Formula, Symmetry, System, Functional, Mean phonon thermal conductivity κph at a temperature of 300 K [W/(m K)], "κL (⊥ c, 300 K) [W/(m K)]", Average lattice thermal conductivity of the isotopically pure crystal at 300 K [W/(m K)]
InAl₂P₂As, No. 119, -3% isotropic strain within the (001) plane, PET-OMAD-S (machine-learned potential), 22.19, 24.91, 22.23